| Crystal | Symmetry | Theory | Remark | Heat of formation [eV per atom] |
|---|---|---|---|---|
| tetragonal Sc₂CrCo₉ | P4/mmm | mBEEF | doubtful: it includes the strain energy of another functional's geometry | -0.05 |